First-principles data

According to transition-state theory on r2SCAN+rVV10, the reaction O-H* + Zr(NMe2)4 → O-Zr(NMe2)3* + HNMe2 (Zr(NMe2)4 = tetrakis(dimethylamido)zirconium) at a full inhibitor layer of acetic acid (bound by AcOH + OH* → C2H3O2* + H2O; 3.4 per nm²), less one molecule per cell, on amorphous SiO2 surface with an OH density of 4.1 nm⁻² (1.45 nm² cell, gas at 10 Pa) (remark: not checked against measurements; one patch of a glass that a learned potential made; the slab has a lower form; with estimated vibrations) has an Arrhenius activation energy for desorption of the gaseous product at 250 °C of 0.80 eV, a base-10 logarithm of the Arrhenius A factor for release of the gaseous product from the surface, in s⁻¹, at 250 °C of 17.4 and a log10 of the first-order rate constant for desorption of the gaseous product in s⁻¹ at 250 °C of 9.6.